compound & space group & case & functional & remark & result \\
\hline
LaAgSeTe & P2$_{1}$/c, no. 14 & - & SevenNet-0+D3(BJ) (machine-learned potential) & - & volume per atom 26 A^3/atom \\
ScInN2 & R-3m & +2% biaxial strain in the (0001) plane & GGA-PBEsol & - & E(ε) − E(0) 12.21 meV/atom; average in-plane stress (tensile positive) 8.158 GPa \\
lanthanum osmium silicide LaOs$_{2}$Si$_{2}$ & I4/mmm, no. 139 & - & revTPSS & - & density of states within about 0.2 eV of the Fermi energy 0.516 states/eV per atom \\
Co$_{3}$Ni$_{3}$GeSi$_{2}$ & Pm, no. 6 & - & DFT-LDA & - & density of states within about 0.2 eV of the Fermi energy 0.925 states/eV per atom; DOS spin polarization near E$_{F}$ -24.73 %; largest local spin magnetic moment μ$_{spin}$ 0.508 Bohr magnetons \\
scandium aluminum nitride ScAl$_{5}$N$_{6}$ & R3, no. 146 & - & SevenNet-l3i5 (machine-learned potential) & - & volume per atom 11 A^3/atom \\
Sr3HfTi2O9 & Cmmm & -1% biaxial strain in the (001) plane & GGA-PBEsol & - & theoretical minimum direct band gap 2.469 eV \\
ZrPtGe$_{2}$Si$_{2}$ & C2, no. 5 & - & GGA-PBE & doubtful: it includes the strain energy of another functional's geometry & formation energy per atom -0.2 eV per atom \\
intermetallic IrRh & P4/mmm, no. 123 & (001)-plane biaxial strain: -2.25% & r2SCAN meta-GGA & without LO-TO splitting & highest Γ-point phonon frequency 219 cm⁻¹ \\
calcium lead titanium sulfide CaPbTi$_{2}$S$_{6}$ & P4/mmm, no. 123 & - & rSCAN & - & density of states within about 0.2 eV of the Fermi energy 0.227 states/eV per atom \\
niobium aluminum nitride Nb$_{4}$AlN$_{3}$ & P6$_{3}$/mmc, no. 194 & - & GGA-PBEsol & - & formation energy per atom -1.0 eV per atom \\
TaMoSe$_{2}$Te$_{2}$ & P3m1, no. 156 & (0001)-plane biaxial strain: +2.4% & rev-vdW-DF2 & - & density of states within about 0.2 eV of the Fermi energy 0.529 states/eV per atom; E(ε) − E(0) 13.41 meV/atom; average in-plane stress (tensile positive) 3.717 GPa \\
Mn4AuZn3 & P4/mmm & -1% uniaxial strain along [100] & MACE-MPA-0 (machine-learned potential) & - & E(ε) − E(0) -0.033 meV/atom; longitudinal stress in uniaxial tension (+) or compression (−) 0.094 GPa \\
intermetallic Pd$_{2}$Fe$_{3}$ & R-3m, no. 166 & - & MACE-MPA-0 (machine-learned potential) & - & softest optical mode frequency at q = 0 (negative if unstable) 51.21 cm⁻¹ \\
Li18Sn5Si3 & P3m1 & on the lattice of Li18Si3Ge5 & GGA-PBE & - & mean nearest-neighbour (NN) spacing 2.554 angstrom; first-shell ⟨d⟩ at the Sn site 2.849 angstrom \\
ScInAlN3 & I4mm & - & GGA-PBEsol & - & formation energy per atom -1.0 eV per atom \\
calcium palladium arsenide CaPd$_{2}$As$_{2}$ & I4/mmm, no. 139 & (001)-plane biaxial strain: +2% & GGA-PBE & - & softest optical mode frequency at q = 0 (negative if unstable) -27.18 cm⁻¹ \\